Calculated properties

Calculations on Sc₂Se₂S [C2/m, monoclinic] with r2SCAN+rVV10 yield an atomic volume of 23 Å^3/atom. With HSE, we obtain for Ga₈AsP₇Se₃₂ [I222, orthorhombic] a computed band gap of 2.1 eV. With r²SCAN, we obtain for a Nᵢ center in Ta₃Al₂C [P4₁32, cubic] a binding energy (BE) of one additional N atom of -0.59 eV, an excess volume of the cell with one added N atom over the pristine cell of 6.9 Å3 and a change in total magnetic moment of the cell on adding one N atom of 0.00 Bohr magnetons. Calculations on W₅₄O [P4̄m2, tetragonal] (NM calculation) with r²SCAN yield an atomic volume of 16 Å^3/atom. Calculations on Ag₁₆ScIn₇Al₈Se₃₂ [I4̄, tetragonal] with HSEsol yield a computed band gap of 1.6 eV. Calculations on the (100) face of A15 Ta₃Au with r²SCAN yield an E_surf of 2.6 J m-2. With a hydrogen-like model (on r2SCAN+rVV10's band mass), we obtain for interstitial Sr in Ba2CaBi2 [Cmc21] (remark: a hydrogen-like estimate) a donor ionisation energy EC − ED calculated with DD-RSH-CAM of 0.02 eV and a deepest defect level from the nearest band edge (DD-RSH-CAM) of 0.09 eV. With r²SCAN, we obtain for Y13Co2 [C2/m] a modulus of rigidity of 23 GPa and a Young's modulus of 58 GPa. With r2SCAN+rVV10, we obtain for silicon(IV) sulfide [P2₁/c, monoclinic] a ΔEf of -0.8 eV per atom. As measured, SiS2 (Ibam) has a formation enthalpy of -250.6 kJ/mol (298 K). Calculations on AgZn₂AlS₄ [I4̄2m, tetragonal] with HSE06 with spin-orbit coupling where it matters, at 300 K yield a HSE06 hole DOS mass of 1.77 mₑ. With r2SCAN+U, we obtain for KCuF₄ [I4/mcm, tetragonal] a ΔEf of -2.1 eV per atom. Calculations on smirnite (Bi₂O₂(TeO₃)) with G0W0@r2SCAN (with r2SCAN's spin-orbit coupling added) yield a computed spin-orbit-corrected G0W0 minimum direct gap of 3.53 eV and a computed difference between the direct and fundamental band gaps (G0W0+SOC) of 0.00 eV. Calculations on ordered Mg₀.₅Cd₀.₂₅Zn₀.₂₅Se [I4̄2m, tetragonal] with r2SCAN+rVV10 yield a ΔEf of -1.1 eV per atom. With r²SCAN, we obtain for Mg₅Nb₄O₁₅ [P3̄c1, trigonal] an atomic volume of 11 Å^3/atom. Calculations on the (010) surface of CdFeO3 [Pnma] with r²SCAN yield an E_surf of 1.1 J m-2. Calculations on a Cu(In) center in ordered In₀.₂₅Al₀.₇₅N [Cm, monoclinic] with the study of a defect (r2SCAN, against HSE06's band edges) yield a defect formation energy (DFE) with EF at the center of the band gap, under defect-favoring growth conditions of 2.59 eV. With GGA-PBEsol, we obtain for the (101) face of BaPdBi [Pnma, orthorhombic] an E_vac − EF of 2.3 eV. Calculations on ZrMo2O8 [C2/c] with HSE yield a ΔEf of -2.4 eV per atom. Calculations on CrNi₆Sn [P4/mmm, tetragonal] with r²SCAN yield a modulus of rigidity of 87 GPa and a Young's modulus of 226 GPa. Calculations on LiBa3N [C2/m] (no spin) with r²SCAN yield a ρ_calc of 3.52 g/cm³, an atomisation energy per atom of 2.87 eV per atom and a total DOS at the Fermi energy of 0.732 per eV per atom. Calculations on Hf₈SbTe₇Se₃₂ [C2/m, monoclinic] with DFT-LDA yield a bulk modulus of 37 GPa. With HSE, we obtain for Ba3Ga2O6 [P21/c] a computed band gap of 4.8 eV. With r²SCAN, we obtain for the (211) face of HoNbB₄ [Pbam, orthorhombic] (remark: on (211), N next to Ho and Nb, H to B and Ho) a NH₃ dissociated-state energy with the fragments next to each other (r2SCAN meta-GGA) of -2.55 eV. Calculations on NaLuCl₄ [Pbcn, orthorhombic] with PBEsol, at the ground state's structure yield a predicted Ce³⁺ 5d level position below the host CBM of 1.52 eV.